Simulation summary

Crystal  Space group  System  Theory  Remark  Result
Ir  No. 225  self-supporting film (orientation (111), thickness 5.12 nm), 23-layer slab  PBEsol + non-self-consistent spin-orbit coupling on rescaled r2SCAN geometries  -  electronic density of states at the Fermi energy, N(EF) 0.958 states/(eV atom)
gas-phase abstraction Mo((CH3)3CN)2(N(CH3)2)2 + OH → Mo(CH3C(CH2)(CH3)N)((CH3)3CN)(N(CH3)2)2 + H2O  -  -  transition-state theory with Eckart tunneling on PW6B95-D3(BJ)//ωB97X-D3(BJ)  not checked against measurements; overstated, as the saddle lies below the reactants  base-10 logarithm of the limiting high-pressure rate constant k∞ in cm³ molecule⁻¹ s⁻¹ at 100 °C -11.3; base-10 logarithm of the limiting high-pressure rate constant k∞ in cm³ molecule⁻¹ s⁻¹ at 200 °C -11.8; base-10 logarithm of the limiting high-pressure rate constant k∞ in cm³ molecule⁻¹ s⁻¹ at 300 °C -12.1; base-10 logarithm of the limiting high-pressure rate constant k∞ in cm³ molecule⁻¹ s⁻¹ at 400 °C -12.3
Ru(CH2CHCHCH2)(CO)3* → Ru(CH2CHCHCH2)(CO)2* + CO* on Ru(0001) with 7.5 CO/nm² preadsorbed  -  A = 1.59 nm²  r2SCAN+rVV10//rev-vdW-DF2  the same calculation in rev-vdW-DF2 missed its lab check on clean surfaces' barriers; the saddle has no imaginary mode on a rigid slab; it binds differently on the clean surface  TS energy shift, covered minus clean surface, gas-referenced 0.43 eV
O vacancy near the interface of nitrided SiO2 on 4H-SiC(11-20)  -  0.6 Å deep in the a-SiO2 layer measured from interface 1, bonded to 2 Si  HISS  one site in one model; one charge is only metastable; the same calculation in HSE06 missed its lab check  thermodynamic transition level ε(0/-1) relative to the 4H-SiC valence band maximum 5.20 eV
amorphous SiOₓ with x = 1.5 (modelled as Si44O66)  -  reaction Si-Si + H2 → Si-H + H-Si of one molecule with one Si-Si bond, at one 2.34 Å bond picked as typical, with the attacked Si bonded to 2 O and 2 Si, and the leaving Si to 4 Si at angles of 96°, 97° and 104° to the bond  rev-vdW-DF2 on r2SCAN+rVV10 geometries  not checked against measurements; the glass is a bond-switching model  ΔE(free molecule + empty glass → pre-reaction complex) 0.40 eV
W–O bond cleavage in WO2(OH)-OWO2OH (a cluster model of WO3) by F⁻ in aqueous solution  -  1 further explicit water, [etchant] = 1 M, path with the metal binding the incoming group first  ωB97M-V/SMD//B3LYP-D4  this method missed its lab check; includes the metal's uptake of water; the metal may hold too few waters; with so few waters the separated reactants lie too high, so the etchant seems too reactive; forms with a further bridge, which can be much lower, were left out  ΔG(separated reactants → reactant complex) at 25 °C -62.3 kJ mol⁻¹; relative Gibbs energy of TS1 (W-F bond forming and H transfer, 25 °C, separated reactants taken as zero) -54.0 kJ mol⁻¹; relative free energy of the pre-cleavage intermediate carrying a new non-aqua ligand on the metal (25 °C, sum of isolated reactants set to zero) -101.3 kJ mol⁻¹; Gibbs free energy change from the separated reactants to the product complex at 25 °C -61.6 kJ mol⁻¹
half a monolayer of O in threefold-hollow sites on Mo(110), 2×1  -  band of the symmetric Mo-O stretch of O bonded to three Mo (8 modes per cell), simulation cell of 1.1 nm²  r2SCAN+rVV10  -  average interatomic distance in the bonds that stretch 2.051 Å; longitudinal interatomic force constant (Cartesian IFC) of the bond 8.8 eV/Å²
gaseous MnF  -  name: manganese monofluoride  binary-encounter-Bethe (BEB) theory on G0W0 levels//ωB97X-D3(BJ)  not checked against measurements  ⟨σ_ion v⟩ for Maxwellian electrons at kT_e = 2 eV 2.8e-16 m³/s; ⟨σ_ion v⟩ for Maxwellian electrons at kT_e = 3 eV 1.6e-15 m³/s; ⟨σ_ion v⟩ for Maxwellian electrons at kT_e = 5 eV 8.3e-15 m³/s; ⟨σ_ion v⟩ for Maxwellian electrons at kT_e = 10 eV 3.7e-14 m³/s
surface-hydroxylated (0001) α-Al2O3 (areal density of bridging OH = 15.3 nm⁻²)  -  S atom (in a molecule with no bond to the surface; bonded to H and C; accepting an H bond from O, donating an H bond to O) of intact adsorbed PhSH, surface coverage 0.73 nm⁻²  r2SCAN on r2SCAN+rVV10 geometries  -  ground-state Bader charge of S -0.01 e; Bader charge on S in the core-hole state, including the charge of the hole -0.04 e; number of electrons gained by the adsorbate on core-hole formation from Bader analysis, which overestimates the charge transfer 0.12
Ge  Fd-3m  interstitial O at the coherent twin boundary on (111), charge 0, relative to its lowest site in the bulk  r2SCAN (VASP)  not checked against measurements  site energy ΔE for 2-fold Ge coordination, 0.0 Å from the central plane of the planar defect -0.094 eV; site energy ΔE for 2-fold Ge coordination, 1.2 Å from the central plane of the planar defect -0.063 eV; site energy ΔE for 2-fold Ge coordination, 3.3 Å from the central plane of the planar defect 0.025 eV
wurtzite GaN  -  B_{Ga}–Mn_{Ga}, charge +2, spin 1, about Cs symmetry, nucleus: Ga with 4 N at 1.93 to 2.02 Å, 3.2 Å from the atom with the most spin, mean of 2 alike  r2SCAN on HSE06 geometries  the isotropic part lacks core polarization; in a test radical the isotropic part was over 25% off the all-electron value  ⁶⁹Ga isotropic hyperfine coupling 21.6 MHz; ⁶⁹Ga anisotropic hyperfine parameter b (A∥ = a + 2b) 1.70 MHz
Rh  Fm-3m  F-O pair (F off-centre on a vacant Rh site and interstitial O), 108-site supercell, 2.81 Å apart, sharing no host neighbours, F beside 3 Rh, O beside 4 Rh  DFT-r2SCAN  -  minimum O-Rh distance 1.91 Å
η2-CuAl(001) (Al/Cu-terminated, axes b < c < a) with an Al(CH3) adlayer  -  A = 1.23 nm²  rev-vdW-DF2  the surface itself rearranges; at best metastable in rev-vdW-DF2  work function at a coverage of 11.4 per nm² 4.30 eV; q_Bader per adsorbate (average, 11.4 nm⁻²) 0.35 e
pristine (110) facet of Ta  -  ordered monolayer of the sulfonic acid C6H6O3S (R-SO3H → RSO3* + ½ H2, R = phenyl), Γ = 3.72 molecules nm⁻², 2/cell  BEEF-vdW on rev-vdW-DF2 geometries  not checked against measurements; a ring has leant over, and binds through its carbons  reaction energy per molecule relative to the uncoated surface and gas-phase molecules (negative = favorable) -2.80 eV
Ga-Zn-O in the amorphous phase (Ga:Zn at. ratio 5:1)  -  Ga atom (bonded to 4 O; 3.59 Å from the defect) at an O vacancy holding two H (charge 0; as two H on metals; the missing O was bonded to 3 Ga; nearest metals Ga at 1.7 Å, Ga at 1.9 Å, Ga at 2.1 Å, Zn at 2.9 Å and Ga at 3.0 Å)  DFT-r2SCAN  not checked against measurements; a learned potential made the glass; with the core hole its sign may differ  initial-state Ga 1s core-level shift (CLS) from the mean Ga binding energy in the defect-free film 0.09 eV; initial-state Ga 1s core-level shift (CLS) from the same atom's binding energy in the pristine structure -0.14 eV
isolated Cr adatom on Cu(111) at an A step (square microfacet)  -  -  transition-state theory on RPBE with r2SCAN+rVV10's prefactor  the same calculation in r2SCAN+rVV10 missed its lab check on barriers; the prefactor is assumed, and may be tenfold off  rate constant k(25 °C) per path for descent of the step by the exchange mechanism 180000 s⁻¹; rate constant k(100 °C) per path for descent of the step by the exchange mechanism 4.2e+06 s⁻¹; rate constant k(250 °C) per path for descent of the step by the exchange mechanism 1.6e+08 s⁻¹; rate constant k(400 °C) per path for descent of the step by the exchange mechanism 1.2e+09 s⁻¹
gas-phase ligand substitution of Sn(CH3)4 with SiH3N(CH3)2, giving Sn(N(CH3)2)(CH3)3 and releasing SiH3CH3  -  -  transition-state theory with Eckart tunneling on ωB97M-V//ωB97X-D3(BJ)  not checked against measurements  base-10 logarithm of the limiting high-pressure rate constant k∞ in cm³ molecule⁻¹ s⁻¹ at 100 °C -39.3; base-10 logarithm of the limiting high-pressure rate constant k∞ in cm³ molecule⁻¹ s⁻¹ at 200 °C -34.4; base-10 logarithm of the limiting high-pressure rate constant k∞ in cm³ molecule⁻¹ s⁻¹ at 300 °C -31.1; base-10 logarithm of the limiting high-pressure rate constant k∞ in cm³ molecule⁻¹ s⁻¹ at 400 °C -28.8
CoSi2  No. 225  vacancy-mediated migration of Sc, initial configuration Sc on Co site plus V(Co), ground-state pair has Sc shifted to the Si site  DFT-r2SCAN  this method missed its lab check  Q at fixed vacancy concentration 0.86 eV
α-cristobalite SiO2(101) with 4.9 single silanols per nm²  -  etch step (*NH)3SiF + HF(g) + HF(g) → (*NH)2SiF2 + *NH2 + HF(g) (HF breaking the Si-N back bond, with a second HF as the proton's relay; NH in place of three of the site's O neighbours), 1.63 nm² cell  rev-vdW-DF2//r2SCAN+rVV10  r2SCAN+rVV10 missed its lab check on barriers; a higher saddle may lie on the way; the saddle covers only a later part of the step  forward activation barrier starting from the adsorbed reactant 0.55 eV; transition-state energy relative to the separated reactants -0.56 eV
a single Au adatom on W(211)  -  -  transition-state theory on r2SCAN+rVV10 with PBEsol's prefactor  this method missed its lab check on barriers; the program warned about an electronic state; the slab's magnetism may be an artefact  k_hop,2 per path, second-easiest direction (T = 25 °C) 12000 s⁻¹; k_hop,2 per path, second-easiest direction (T = 100 °C) 450000 s⁻¹; k_hop,2 per path, second-easiest direction (T = 250 °C) 2.7e+07 s⁻¹; k_hop,2 per path, second-easiest direction (T = 400 °C) 2.7e+08 s⁻¹
the gas-phase dissociative electron attachment e⁻ + Si(nPr)(OMe)3 → Si(OMe)3 + nPr⁻  -  -  CCSD(T)//ωB97X-D3(BJ)  not checked against measurements  0 K thermochemical limit for the reaction 4.06 eV
zinc blende SeZn  -  Ar_{i} defect, each chemical potential set to the energy per atom of the pure element  r2SCAN with HSE06 band edges  a lower state may be missing; not checked against measurements  defect formation enthalpy with the Fermi energy at midgap 3.92 eV; thermodynamically stable charge state at EF = E_VBM + Eg/2 0.00 e
additional Cl atom in a-Ta50Si20N30  -  in one cell, at the highest saddle of the easiest endless path, with nearby atoms Ta 2.50, Si 2.54, Ta 2.54, N 2.56, Si 2.60, Ta 2.62, N 2.65 Å away, without zero-point energy  PBEsol on rescaled r2SCAN geometries  not checked against measurements; a site's energy may be too low, if the glass itself settled; a most stable site has a host atom moved to another place, and a lower one may have been missed; the chain of hops may not join up in DFT; for H in metallic glasses such barriers are mostly above the measured ones; a learned potential made the glass  diffusion activation energy 2.95 eV
gas-phase ion-pair formation e⁻ + Te(NMe2) → Te⁻ + NMe2⁺ (rearranged) + e⁻  -  -  PBE0-D3(BJ)//ωB97X-D3(BJ)  not checked against measurements  0 K thermochemical limit for the reaction 5.86 eV